First-principles data

- Cr (chromium) (Im-3m, cubic): SCAN calculated band gap 0.00 eV; vs measured: band gap = 0 eV (bcc, a metal, no gap)
- GeP (germanium phosphide), freestanding sheet, bilayer, parallel stacking, P over Ge: HSE06+D3 calculated smallest direct gap 2.531 eV, binding energy of the two layers 0.213 J/m²